Task: estimate the r²SCAN+rVV10 result for Ti2TaSe6 (space group P-31m).
Answer: average Bader charge of Ti 1.67 e, average Bader charge of Ta 1.86 e and average Bader charge of Se -0.87 e

Q: What does DFT-r2SCAN give for Sr2Rh4IrSn3 (space group P-4m2)?
A: The unscreened free-carrier plasma energy ħω_p is 2.99 eV, the lowest principal unscreened plasma frequency is 2.81 eV, the energy of the lowest plasmon mode is 13.60 eV, the plasmonic FOM (−Re ε/Im ε) at 633 nm is 0.25, the fraction of incident sunlight absorbed by an opaque specimen is 43 % and the visible light transmittance of a 10 nm film is 31 %.